We ran rev-vdW-DF2//r²SCAN+rVV10 on the etch reaction SnF4(s) + DME(g) → SnF4(DME)(g) (DME = 1,2-dimethoxyethane) of SnF4 (bulk) (I4/mmm) (remark: only r2SCAN+rVV10 has a lab check's verdict) and found that its total reaction energy per atom removed is 0.11 eV.